Calculated properties

[ωB97M-V/SMD//B3LYP-D4 with no outer waters] [Co(C₇H₅O₂)(H₂O)₅]⁺ in aqueous solution, octahedral, quartet, ligand bound by 1 carboxyl O; ligand, in any protonation state: benzoate: Wiberg bond order from Co to the ligand's carboxyl O = 0.21, lowest Wiberg bond order from Co to water = 0.15, highest Wiberg bond order from Co to water = 0.16